Computed values

Q: What does DFT (LDA) give for NaScSe2 [R-3m, rhombohedral]?
A: The theoretical smallest direct gap is 1.819 eV.